Simulation summary

[HSE06 ΔSCF on r2SCAN geometries] zinc-blende GaAs (F-43m), Si on As's site next to interstitial H, charge 0, atom: Si with 1 H at 1.53 Å and 3 Ga at 2.38 Å, part of the defect (remark: such values missed their lab check; one k-point can split like atoms by about 0.3 eV; the frozen core may make Si's shifts 10 to 20% too large): Si 2p core-level binding energy shift relative to substitutional Si on the Ga site in charge state +1 = -2.09 eV
[r2SCAN+rVV10] bare Ru(0001), bis(ethylcyclopentadienyl)ruthenium adsorbed on a full inhibitor layer of ethanol (bound by EtOH → C2H5O* + ½ H2; 5.7 per nm²), less one molecule per cell,, 1.57 nm² cell: nearest molecule-to-inhibitor H-H distance = 2.19 Å, z-position of the precursor Ru relative to the top heavy atom of the undisturbed layer = 3.4 Å, Bader charge of the adsorbate = 0.01 e
[HSE06 on r2SCAN+rVV10 geometries] free-standing (110) slab of cubic (Fm-3m) ZrO2 with 3 cation layers, bare, held to its symmetry (remark: this method missed its lab check; keeps its phase only while its symmetry is held; the k-mesh can miss a band edge): IP (bulk VBM, average of both sides) = 6.25 eV
[B2GP-PLYP-D3(BJ)//ωB97X-D3(BJ)] MoOS⁺ formation from gas-phase MoO2S (e⁻ + MoO2S → MoOS⁺ + O + 2e⁻) (remark: not checked against measurements): minimum energy thermochemically required for the reaction at 0 K = 14.19 eV
[r2SCAN+rVV10] 3-atom Ti nanocluster on ML h-BN, lowest flat-lying form: minimum Ti-Ti interatomic distance in the cluster = 2.40 Å, nearest-neighbor distance to a surface N atom = 2.15 Å, net Bader charge of the cluster = 1.49 e, cluster-projected net spin moment, Hirshfeld scheme = 2.1 μ_B, E_adh, frozen free-cluster reference (positive = bound) = 2.79 eV
[PBEsol] the Σ33 (714)[11-2] symmetric tilt grain boundary in CsCl-type RhAl (remark: not checked against measurements): GBE (grain boundary energy) = 1.627 J m⁻²
[r2SCAN] amorphous InGaZnO4 cooled from the melt at 270 K/ps, O atom (bonded to 2 In and 1 Ga; 2.56 Å from the defect) at an O vacancy holding two H (charge 0; as two H on metals; the missing O was bonded to 2 In and 2 Ga; nearest metals Ga at 1.8 Å, In at 2.1 Å, Ga at 2.4 Å, In at 2.5 Å and In at 3.6 Å) (remark: not checked against measurements; a learned potential made the glass; with the core hole its sign may differ): ΔEB(O 1s, initial state) with respect to the pristine-film O average = -0.53 eV, initial-state O 1s core-level shift (CLS) from the same atom's binding energy in the pristine structure = -0.17 eV
[rev-vdW-DF2] reaction Ti(CH3)(Cp)* → Ti(CH3)* + (Cp)* on Si-terminated C54-TiSi2(111): length of the breaking Ti-C bond in the transition state = 2.36 Å, TS imaginary mode frequency with a frozen slab (absolute value) = 45 1/cm, net adsorbate charge at the transition state from Bader analysis = 0.44 e, ZPE correction to the forward barrier = -0.12 eV